AgPd3AuSn (space group P1); PBEsol (remark: doubtful); ΔH$_{mix}$ relative to Ag$_4$AuSn (C2) and Pd$_4$AuSn (C2): -24.66 meV/atom